First-principles data

formula  case  functional  remark  doping-induced shift of the fourth-lowest level in the CB-edge splitting [eV]  spectral-weight fraction of the fourth-lowest CBM-derived level [%]
3C-SiC (F-43m) containing 3.0×10²¹ cm⁻³ of substitutional S_Si (6.25% of the Si sublattice)  periodic array of neutral dopants, at the undoped r2SCAN lattice, site symmetry 3m, no spin-orbit coupling  r2SCAN meta-GGA  not checked against measurements; another form is close in energy, and other methods may prefer it; the conduction band edge is ill-defined  2.054  8